Crystal  Space group  Functional  Formation enthalpy [eV per atom]
Cs16Ni7MnF48  Fm-3m  r2SCAN+U  -2.49
orthorhombic Cu2RuS3  Pca21  r2SCAN+rVV10  -0.35